## La2S3 in C2/m
r²SCAN+rVV10 shifted to the HSE06 gap results
refractive index along c* at a wavelength of 589 nm: 2.38
real part of the refractive index for E ∥ b at 589 nm: 2.43
index of refraction for a-polarized light (589 nm): 2.44
measured: La2S3 (phase not stated): refractive index 2.85 (at 589 nm)